A Co atom (bonded to 7 C, and to 2 Ir of the surface) of intact adsorbed CoCp(CO)2 on Ir(111) (clean surface) (coverage = 0.98/nm2) was studied in r²SCAN ΔSCF on r²SCAN+rVV10 geometries (remark: its lab check passed, but had no case like this; partly dissociated, with a bond stretched by over 18%; its calibration, in a metal, may not carry over; at best metastable, as a reacted form is lower; less sure for a transition metal in a compound), where its core-level Co 2p3/2 binding energy (from the Fermi level, calibrated to one measured line) equals 778.85 eV.
MoCl5 adsorbed on a full inhibitor layer of acetic acid (bound by AcOH + OH* → C2H3O2* + H2O; 3.4 per nm²) on OH-terminated amorphous SiO₂ (4.1 OH nm⁻²) (in-plane cell area 1.45 nm², pressure of the gas 10 Pa) was studied in transition-state theory on HSE06-D3(BJ)//r²SCAN+rVV10 (remark: not checked against measurements; one patch of a glass that a learned potential made; the slab has a lower form; with estimated vibrations), where its log10 of the equilibrium fractional coverage by the intact molecule, ignoring reactions (400 °C) equals -5.2.
Within ωB97M-V/SMD//B3LYP-D4 with 12 explicit outer waters and a learned potential's vibrations, the aqueous conversion of [Cd(C2H3O2)(H2O)5]⁺ (octahedral, singlet, ligand bound by 1 carboxyl O) to [Cd(C2H3O2)(H2O)4]⁺ (octahedral, singlet, ligand bound by 2 carboxyl O) (balanced by liquid water; ligand, in any protonation state: acetate) (remark: not checked against measurements; unsure by about 10 kJ/mol) is found to have a standard Gibbs energy change at 25 °C of 8.0 kJ/mol.
A Zn atom (bonded to 4 O at 1.89 to 2.16 Å) in a-InGaZnO₄ cooled at a rate of 270 × 10¹² K/s (no defects, quench #4) was studied in HSE06 on r²SCAN geometries (remark: such values missed their lab check; a learned potential made the glass), where its quadrupole coupling C_Q of ⁶⁷Zn equals 40.3 MHz.
Interstitial Ta in tetragonal PbTiO3 (P4mm) was studied in r²SCAN with HSE06 band edges (remark: a lower state may be missing; spin-orbit coupling matters here, and is left out; less sure for a partly filled d or f shell; the host's gap is unsure; the guest may have taken a host atom's site), where its transition level above valence band (+4/+2) equals 2.48 eV and its transition level below conduction band (+4/+2) equals 0.57 eV.
Na at the Sb position (Na_{Sb}) in rhombohedral antimony telluride was studied in DD-RSH-CAM (remark: a further charge may be stable; this method missed its lab check), where its highest stable charge equals 0.00 e and its lowest stable charge equals -2 e.
an O vacancy near the interface of orthorhombic Hf0.5Zr0.5O2(100) on amorphous Al2O3 (0.0 Å into the amorphous Al2O3 from interface 1, at a site bonded to 2 Al + 1 Hf + 1 Zr) was studied in HSE (remark: one site in one model), where its net spin moment (charge state +1) equals 1 μB, its shortest distance across the vacancy, Al-Al (charge state +1) equals 3.03 Å and its largest Hirshfeld spin of one atom, on Hf (charge state +1) equals 0.36 μB.
antipolar orthorhombic (Pbca) ZrO2 with Y on 6.25% of the cation sites, Gd on 6.25% of the cation sites and compensating vacancies on 3.12% of the O sites (stress-free, one quasi-random Zr28Y2Gd2O62 cell) was studied in r²SCAN+rVV10, where its effective coordination number of O equals 3.4 and its mean bond length of O equals 2.154 Å.
Within rev-vdW-DF2, SiHCl adsorbed on Ru/Si-terminated CsCl-type RuSi(110) is found to have a shortest bond from adsorbate Si to surface Ru of 2.44 Å, a shortest bond from adsorbate Si to surface Si of 2.86 Å, a Si-H bond length within the adsorbate of 1.50 Å and a Si-Cl bond length within the adsorbate of 2.10 Å.
Within r²SCAN+rVV10, a free-standing (100) slab of antipolar orthorhombic (Pbca) HfO₂ with 6 cation layers (hkl in the 10.0 × 5.2 × 5.0 Å cell setting, 3 H₂O/26 Å² adsorbed on each face) (remark: not checked against measurements) is found to have a change from the bulk in the spacing between cation layers 1 and 2 (counted from the surface, mean of both faces) of -0.2 %, a change from the bulk in the spacing between cation layers 2 and 3 (counted from the surface, mean of both faces) of -0.1 % and a change from the bulk in the spacing between cation layers 3 and 4 (counted from the surface, mean of both faces) of 0.1 %.
W(CH3C(CH2)(CH3)N) adsorbed on Si-terminated tetragonal WSi2(112) was studied in RPBE//rev-vdW-DF2 (remark: the same calculation in rev-vdW-DF2 missed its lab check), where its formation energy (against W(s), CH4(g), NH3(g) and H2(g)) equals 4.04 eV.
An In atom (bonded to 5 O; 3.55 Å from the defect) at interstitial H (charge +1; as a hydroxyl; nearest metals In at 2.6 Å, In at 2.6 Å, In at 2.7 Å, In at 2.8 Å and Zn at 3.5 Å) in non-crystalline In–Ga–Zn oxide with [In]:[Ga]:[Zn] = 5:1:6 was studied in LAK on r²SCAN geometries (remark: such values missed their lab check, which had only other elements; a learned potential made the glass; includes a lasting rearrangement of the glass), where its quadrupole coupling C_Q of ¹¹⁵In equals 226 MHz.